First-principles data

GGA-PBEsol gives Pb$_2$ZrHfO$_6$ (space group #107) an electron effective mass m* of 0.32 m0. GGA-PBE gives Pb$_2$ZrSnO$_6$ (space group #160) (under uniaxial strain of -2.25% in the [0001] direction) an energy difference ΔE with respect to the unstrained lattice of 3.870 meV per atom and a σ (uniaxial, tension positive) of -3.523 GPa. MACE-MPA-0 (machine-learned potential) gives Ni$_6$BAs$_2$ (space group #189) a volume per atom of 11.1 Å³ per atom. HSE06@PBE predicts that GeSi$_5$N$_8$ (space group #82) (+1.5% isotropic strain within the (100) plane) has a calculated minimum direct band gap of 5.046 eV. PET-OMAD-S (machine-learned potential) predicts that HfTaCN (space group #31) has a volume per atom of 11.5 Å³ per atom. GGA-PBEsol gives TaCr2CN2 (space group Amm2) (remark: doubtful: it includes the strain energy of another functional's geometry) a formation energy of -0.83 eV per atom. LDA predicts that α-Ge$_3$N$_4$ (under biaxial strain of +1% in the (0001) plane, other dimensions fixed) has an average nearest-neighbor distance of 1.830 Å, a minimum first-shell coordination distance d$_{min}$ of N of 1.824 Å and a maximum first-shell N–neighbour separation r$_{max}$ of 1.847 Å. GGA-PBEsol gives InBAs$_2$ (space group #160) a density of states within about 0.2 eV of the Fermi energy of 0.137 states/eV per atom. GFN1-xTB (tight binding) gives Mo$_6$SbSe$_8$ (space group #148) a density of states within about 0.4 eV of the Fermi energy of 0.602 states/eV per atom, a G$_{VRH}$ of 29.26 GPa, an isotropic Young's modulus in the Voigt–Reuss–Hill (VRH) scheme of 75.32 GPa, an elastic constant C$_{11}$ of 90.49 GPa, an elastic constant C$_{12}$ of 36.50 GPa and an elastic constant C$_{13}$ of 31.25 GPa. HSE predicts that an isolated sheet of AlPS$_4$ (lattice fixed to that of CrPS$_4$) has a calculated band gap of 3.20 eV. PW91 predicts that Eu3FeO (space group Pm-3m) has a net spin moment of 4.41 μB per atom. GGA-PBEsol gives K$_2$Cu$_2$SeTe (space group #99) (remark: doubtful) a reciprocal of the direction-averaged inverse hole effective mass of 0.268 m0. GGA-PBE gives Na$_2$HCl (space group #166) (-1% isotropic strain within the (10-10) plane) a volume per atom of 18.8 Å³ per atom. GGA-PBEsol gives Cd$_2$GaIn$_3$O$_8$ (space group #166) a calculated band gap of 0.99 eV. GGA-PBEsol gives WMoN$_2$ (space group #146) a volume per atom of 9.9 Å³ per atom. GGA-PBEsol predicts that Si$_5$Ge$_2$Sn$_3$ (space group #8) (+3% isotropic strain within the (001) plane) (remark: doubtful: the k-mesh, or the interpolation on it, may be too coarse) has a density of states within about 0.2 eV of the Fermi energy of 0.082 states/eV per atom.